aqueous conversion of [Zn(C2H2N3)(C2H3N3)(H2O)4]⁺ (octahedral, singlet, ligand bound by 2 ring N, protonated at ring N) to [Zn(C2H3N3)2(OH)(H2O)]⁺ (tetrahedral, singlet, ligand bound by 2 ring N, protonated at ring N ×2), balanced by liquid water; ligand, in any protonation state: 1,2,4-triazole by PBE0-D3(BJ)/SMD//B3LYP-D4 with no outer waters (remark: not checked against measurements) => standard Gibbs energy change at 25 °C -8.4 kJ mol⁻¹
aqueous conversion of [Fe(H3SiO4)(OH)(H2O)4] (octahedral, quintet, ligand bound by 1 O, protonated at O ×3) to [Fe(H3SiO4)(OH)(H2O)3] (trigonal bipyramidal, quintet, ligand bound by 1 O, protonated at O ×3), balanced by liquid water; ligand, in any protonation state: silicate by ωB97M-V/SMD//B3LYP-D4 with 12 explicit outer waters and a learned potential's vibrations (remark: not checked against measurements; unsure by about 10 kJ/mol) => standard Gibbs energy change at 25 °C 14.0 kJ mol⁻¹